Computed values

At the r²SCAN level, the (100) surface of Y4RuGa12 [Im-3m] shows a surface energy γ of 1.21 J m-2.

At the derived from diffusion Monte Carlo on cohesion (with LDA's fixed nodes) and from the RPA on formation and cohesion (on r²SCAN's orbitals) level, Sr3SiO5 [I4/mcm] shows a RPA underbinding in the cohesive energy of 0.25 eV atom⁻¹.

At the r²SCAN level, CaNi2SiP [I4mm] shows a volume of 14.5 A^3/atom.

When SrSeO3 (phase not stated) is measured, the formation enthalpy is -250.4 kcal/mol, or -2.172 eV/atom (298 K). According to the RPA on formation and cohesion (on r²SCAN's orbitals), SrSeO$_{3}$ [P2$_{1}$/m] has a RPA cohesive energy of 4.37 eV atom⁻¹ and a formation energy from exact exchange plus RPA correlation (EXX+RPA) of -2.12 eV atom⁻¹.